Within r2SCAN+rVV10, the reaction Si3H8(g) → Si2H5* + SiH3* (dissociative adsorption; Si2H5 goes to the Ge atom and SiH3 to the Sn atom) at the two atoms of one dimer (bare Ge and bare Sn) on Ge(001)-(2×1):H surface, apart from the reacting sites (2.56 nm² surface cell) is found to have a zero-point correction to the activation barrier (from the adsorbed state) of 0.02 eV, a zero-point correction to the transition-state energy (relative to the separated reactants) of 0.03 eV and a zero-point correction to the adsorption energy before reaction of 0.02 eV.
Within r2SCAN+rVV10, the reaction O-H* + PCl3 → O-PCl2* + HCl (first ligand exchange) on monoclinic HfO$_2$($\bar{1}$11) bearing 2.3 terminal OH and 2.3 bridging OH per nm² (hydroxylated) (1.31 nm² supercell) (remark: the saddle covers only part of the step) is found to have a zero-point correction to the activation barrier (from the adsorbed state) of 0.01 eV and a zero-point correction to the transition-state energy (relative to the separated reactants) of 0.03 eV.
Within r2SCAN+rVV10, the reaction SiH3CH3(g) → SiH3* + CH3* (dissociative adsorption) at the two atoms of one dimer (bare Ge and bare Ge) on Ge(001)-(2×1):Cl surface, apart from the reacting sites (2.56 nm² surface cell) is found to have a zero-point correction to the activation barrier (from the adsorbed state) of -0.03 eV, a zero-point correction to the transition-state energy (relative to the separated reactants) of 0.01 eV, a zero-point correction to the adsorption energy before reaction of 0.04 eV and a zero-point correction to the reaction energy (from the separated reactants to the product) of 0.04 eV.
Within r2SCAN+rVV10, the reaction H2O(g) → OH* + H* (dissociative adsorption; OH goes to the In atom and H to the P atom) at two bonded surface atoms (bare In and bare P) on clean InP (111)A substrate with the (2×2) surface structure (1.80 nm² surface cell) is found to have a zero-point correction to the activation barrier (from the adsorbed state) of -0.16 eV, a zero-point correction to the transition-state energy (relative to the separated reactants) of -0.08 eV, a zero-point correction to the adsorption energy before reaction of 0.08 eV and a zero-point correction to the reaction energy (from the separated reactants to the product) of -0.02 eV.
The etch step *PH + HF(g) → F (on 1 Ga) + *PH-H (HF splitting its H-F bond; once the site has reacted with 1 HF) on bare GaP(110) surface (1.25 nm² surface cell) was studied in r2SCAN+rVV10, where its zero-point correction to the activation barrier (from the adsorbed state) equals -0.08 eV, its zero-point correction to the transition-state energy (relative to the separated reactants) equals -0.06 eV, its zero-point correction to the adsorption energy before reaction equals 0.02 eV and its zero-point correction to the reaction energy (from the separated reactants to the product) equals 0.02 eV.
The reaction In-O-H* + Zr(NMe2)4 → In-O-Zr(NMe2)3* + HNMe2 (next cycle's ligand exchange; following O-H* + InMe3 → O-InMe2* + CH4 and then O-InMe2* + H2O → O-InMe(OH)* + CH4 and then O-InMe(OH)* + H2O → O-In(OH)2* + CH4; the grafted In is bonded to one O and one OH of the surface) on α-cristobalite SiO$_2$(101) with a single-silanol density of 4.9 nm⁻² (1.63 nm² supercell) was studied in r2SCAN+rVV10 (remark: the starting surface has a lower form), where its zero-point correction to the activation barrier (from the adsorbed state) equals -0.04 eV, its zero-point correction to the transition-state energy (relative to the separated reactants) equals -0.05 eV, its zero-point correction to the adsorption energy before reaction equals 0.00 eV and its zero-point correction to the reaction energy (from the separated reactants to the separated products) equals 0.04 eV.
The etch step (*Si)SiCl3 + *Ge-Cl → *Si-*Ge + SiCl4(g), where the two that stay were already bonded before the step (SiCl4 leaving, with a neighbour's Cl; once the site has reacted with 2 HCl) on Si0.5Ge0.5(100)-(2×1), with one Cl on each dimer atom (at the Si that starts bonded to Cl at 2.04, Cl at 2.04, Cl at 2.04 and Si at 2.38 Å, whose 2.38 Å bond breaks, 1.22 nm² cell) was studied in r2SCAN+rVV10 (remark: includes the strain of a crowded layer; one random arrangement of the alloy), where its zero-point correction to the activation barrier equals -0.03 eV.
The reaction O-Ta(NtBu)(NEt2)2* + H2O → O-Ta(NtBu)(NEt2)(OH)* + HNEt2 (co-reactant's ligand exchange; following O-H* + Ta(NtBu)(NEt2)3 → O-Ta(NtBu)(NEt2)2* + HNEt2; the grafted Ta is bonded to one O and two OH of the surface) on (0001) surface of α-Al$_2$O$_3$, hydroxylated with 15.3 bridging OH per nm² (1.37 nm² supercell) was studied in r2SCAN+rVV10, where its zero-point correction to the activation barrier (from the adsorbed state) equals -0.10 eV, its zero-point correction to the transition-state energy (relative to the separated reactants) equals 0.01 eV and its zero-point correction to the reaction energy (from the separated reactants to the separated products) equals 0.12 eV.
The reaction AlMe3 → AlMe2* + Me* (dissociative adsorption) on bare Pt(111) (1.07 nm² cell) was studied in r2SCAN+rVV10 (remark: its electronic state is in doubt; other bonds change too; the saddle covers only a later part of the step), where its zero-point correction to the activation barrier (from the start of the path) equals -0.01 eV and its zero-point correction to the transition-state energy (relative to the separated reactants) equals 0.10 eV.
Within r2SCAN+rVV10, the etch step (*N)2(*NH)SiF + FNO(g) → (*N)2SiF2 + *NH(NO) (FNO breaking the Si-N back bond (to *NH)) on F/NH-terminated β-Si$_3$N$_4$(0001) (6.0 F/nm², 6.0 NH/nm²) (1.50 nm² surface cell) is found to have a zero-point correction to the activation barrier (from the adsorbed state) of 0.04 eV, a zero-point correction to the transition-state energy (relative to the separated reactants) of 0.06 eV, a zero-point correction to the adsorption energy before reaction of 0.02 eV and a zero-point correction to the reaction energy (from the separated reactants to the product) of 0.10 eV.
The etch step *RuO + *F → RuOF(g) (the Ru is an adatom, and takes F from the terrace) on Ru(10-10) with 4.4 F per nm² on its terrace (0.92 nm² cell) was studied in r2SCAN+rVV10 (remark: its electronic state is in doubt; r2SCAN+rVV10's magnetism here may be an artefact; the saddle may be that of another motion), where its zero-point correction to the activation barrier equals -0.01 eV.
The reaction SiH2Cl2(g) + H* → SiH2Cl* + HCl(g) (exchange with a surface group; the molecule's Cl atom bonds to the surface group's H atom, and the rest of the molecule stays on the surface) at a surface Ga atom on H-covered GaN(0001) surface (H adatoms at 0.75 per surface atom, 1.05 nm² cell) was studied in r2SCAN+rVV10, where its zero-point correction to the activation barrier (from an intermediate) equals -0.09 eV, its zero-point correction to the transition-state energy (relative to the separated reactants) equals -0.07 eV, its zero-point correction to the adsorption energy before reaction equals 0.02 eV and its zero-point correction to the reaction energy (from the separated reactants to the separated products) equals -0.06 eV.
Within r2SCAN+rVV10, the ligand transfer F* + Si(CH3)4 → CH3* + SiF(CH3)3, which hands CH3 to a top Li atom (originally bonded to 5 F) on LiF(100) (1.18 nm² cell) is found to have a zero-point correction to the activation barrier (from the adsorbed state) of -0.09 eV, a zero-point correction to the transition-state energy (relative to the separated reactants) of -0.08 eV, a zero-point correction to the adsorption energy before reaction of 0.01 eV and a zero-point correction to the reaction energy (from the separated reactants to the separated products) of -0.05 eV.
The reaction Ga(CH3)3(g) → Ga(CH3)2* + CH3* (dissociative adsorption) at the two atoms of one dimer (bare As and bare As) on clean InAs(001) β2(2×4) (at a top dimer, A$_{cell}$ = 2.96 nm²) was studied in r2SCAN+rVV10, where its zero-point correction to the activation barrier (from the adsorbed state) equals 0.00 eV, its zero-point correction to the transition-state energy (relative to the separated reactants) equals 0.03 eV, its zero-point correction to the adsorption energy before reaction equals 0.04 eV and its zero-point correction to the reaction energy (from the separated reactants to the product) equals 0.08 eV.
Within r2SCAN+rVV10, the reaction ZnEt2 → ZnEt* + Et* (dissociative adsorption) on bare Ta(110) (1.23 nm² cell) is found to have a zero-point correction to the activation barrier (from the adsorbed state) of -0.02 eV, a zero-point correction to the transition-state energy (relative to the separated reactants) of -0.09 eV, a zero-point correction to the adsorption energy before reaction of -0.07 eV and a zero-point correction to the reaction energy (from the separated reactants to the product) of -0.06 eV.
Within r2SCAN+rVV10, the reaction W(NtBu)2(NMe2)2 → W(NtBu)2(NMe2)* + NMe2* (dissociative adsorption) on bare TiN(100) surface (1.16 nm² surface cell) (remark: crowded by its periodic images) is found to have a zero-point correction to the activation barrier (from the adsorbed state) of -0.07 eV and a zero-point correction to the transition-state energy (relative to the separated reactants) of -0.03 eV.
The reaction Et* + H* → C2H6 (ligand's removal by adsorbed hydrogen; following C2H6 → Et* + H*) on adsorbate-free W(110) (1.13 nm² surface cell) was studied in r2SCAN+rVV10, where its zero-point correction to the activation barrier equals 0.00 eV and its zero-point correction to the reaction energy (to the separated products) equals 0.16 eV.